{"compound": "monoclinic CuAgAu2O4", "space_group": "P21/m, monoclinic", "method": "PBEsol+DMFT", "max. long-lived d moment (PM state) [μB]": 0.007, "highest instantaneous on-site magnetic moment of the d electrons [μB]": 0.306, "mass enhancement m*/m": 1.000}
{"compound": "MnAu5Al", "space_group": "P4/mmm", "system": "Zn substituting for Mn, 1 in 4", "method": "BEEF-vdW", "remark": "doubtful: it includes the strain energy of another functional's geometry", "substitution energy [eV]": -0.1}
{"compound": "Nb2Sn", "space_group": "I4/mmm", "system": "(001) surface, 4.5 Å film", "method": "HISS", "E_vac − E_F [eV]": 3.3}
{"compound": "Sc8Se3S4", "space_group": "C2/m", "system": "neutral Se interstitial, 30-atom cell", "method": "r2SCAN", "density of states within about 0.4 eV of the Fermi energy [states/eV per atom]": 0.493}
{"compound": "tetragonal ZrRu2Si2", "space_group": "I4/mmm, tetragonal", "system": "(100) surface, film thickness 6.1 Å", "method": "vdW-DF2", "density of states within about 0.2 eV of the Fermi energy [states/eV per atom]": 0.686}
{"compound": "triclinic BaV2F12", "space_group": "P1, triclinic", "system": "two-dimensional (2D) nanosheet, 2L", "method": "vdW-DF", "calculated band-gap energy [eV]": 3.2}
{"compound": "MgMnRh2", "space_group": "P4/mmm", "method": "r2SCAN", "density of states within about 0.4 eV of the Fermi energy [states/eV per atom]": 0.639, "highest spin moment of any atom [μB]": 3.940}
{"compound": "TaW6", "system": "film with its surfaces parallel to the (10-10) planes, ~10 Å slab cut parallel to {541} of the cubic parent structure, with Nb occupying the outermost W sites", "method": "HSE06", "calculated band-gap energy [eV]": 0.0}
{"compound": "InVO4", "space_group": "Cmcm", "system": "Sc substituting for V, 1 in 6", "method": "r2SCAN", "calculated HOMO-LUMO gap [eV]": 1.316}
{"compound": "Pd2SeS3", "space_group": "Pc", "system": "sheet, 3 layers", "method": "r2SCAN+rVV10", "mean nearest-neighbour distance [Å]": 2.222, "geometric thickness (center to center of the outermost atoms) [Å]": 20.55, "average layer spacing d_avg [Å]": 7.627}
{"compound": "trigonal K3TiNb2O9", "space_group": "P-3m1, trigonal", "method": "MS1", "density of states within about 0.4 eV of the Fermi energy [states/eV per atom]": 0.372}
{"compound": "Pb6Se5Te", "space_group": "C2/m", "method": "PBEsol", "heat of formation [eV/atom]": -0.5}